Computed values

formula & symmetry & case & functional & result \\
\hline
(001)-oriented Ta$_2$Mo surface & No. 129 & 9.8 Å thick layer & r2SCAN & surface energy 3.1 J/m² \\
(10$\bar{1}$0)-oriented La$_3$AuAl$_3$Si$_2$ surface & No. 189 & 12.5 Å thick layer & mBEEF & density of states within about 0.2 eV of the Fermi level 0.378 states/eV per atom \\